Simulation summary

## 4H-SiC (space group P6_3mc), beryllium at the carbon position (Be(C)), 4H polytype, charge -1, spin 1/2, on the quasi-cubic site of C, about Cs symmetry, nucleus: C with 4 Si at 1.86 to 1.90 Å, 3.19 Å from the atom with the most spin, mean of 2 alike
DD-PBE0 on HSE06 geometries results
isotropic HFCC for ¹³C: 3.09 MHz
b(¹³C) (where A∥ = a + 2b): 1.83 MHz
atomic spin population (Voronoi partitioning): 0.014 electrons

## diamond (C), beryllium-magnesium pair (Be(C)–Mg(C)), charge 0, spin 1, about C3v symmetry, nucleus: C with 4 C at 1.49 to 1.55 Å, 1.49 Å from the atom with the most spin, mean of 3 alike
DD-PBE0 on HSE06 geometries results
isotropic HFCC for ¹³C: -7.57 MHz
b(¹³C) (where A∥ = a + 2b): 0.75 MHz
atomic spin population (Voronoi partitioning): -0.002 electrons